Lu3B2N4 in Immm / r²SCAN / volume 11 Å³/atom